* C6H20Br2N2O2 (space group P-1): r²SCAN+rVV10 elastic constant C45 -0.1 GPa, elastic constant C46 -0.5 GPa, elastic constant C56 -1.4 GPa